Simulation summary

## Bi2SnSe4 (R-3m)
strained cells' stresses (r2SCAN+rVV10) results
longitudinal modulus M passed to AMSET: 67 GPa